Computed values

crystal	symmetry	system	theory	remark	result
zirconium nickel phosphide (Zr₂NiP₂)	P6₃/mmc	cell and coordinates from the r²SCAN meta-GGA	HSE06 + Boltzmann transport with a constant relaxation time	the same calculation in r2SCAN missed its lab check on Hall coefficients for a constant mean free path	ordinary low-field Hall coefficient RH for B ∥ a at 295 K (negative for electrons) -25.7 ×10⁻¹⁰ m³/C; normal Hall coefficient at 295 K in a weak magnetic field parallel to c (negative for n-type conduction) -24.4 ×10⁻¹⁰ m³/C; orientation-averaged normal Hall coefficient at 295 K (low field, negative for n-type conduction) -25.3 ×10⁻¹⁰ m³/C
Mo(OH)Cl4 adsorbed on Si-terminated tetragonal MoSi2(112)	-	-	rev-vdW-DF2	-	Bader charge on the adsorbate (net) -2.13 e; ΔΦ_ads at an area of 1.24 nm² per adsorbate 0.53 eV; top harmonic vibrational frequency of the adsorbed species 3558 cm⁻¹